| formula | space group | case | method | remark | result |
|---|---|---|---|---|---|
| trigonal Au<sub>2</sub>Al<sub>2</sub>SeTe<sub>3</sub> | #156 | - | r2SCAN+rVV10 | doubtful: it relaxed to a cell whose proportions differ from the given one's by over 8% | formation energy -0.2 eV/atom |
| orthorhombic InGa<sub>2</sub>AlAs<sub>4</sub> | #25 | +1.6% (001) biaxial strain | PBEsol | without LO-TO splitting | highest zone-center phonon 354 cm-1 |
| Cr2TiNbHf2N6 | C2 | - | PET-OMat-S (machine-learned potential) | - | volume 10 Å³/atom |
| trigonal InAlSb<sub>2</sub> | #156 | +1.5% (11-20) biaxial strain | r2SCAN | - | volume 33 Å³/atom |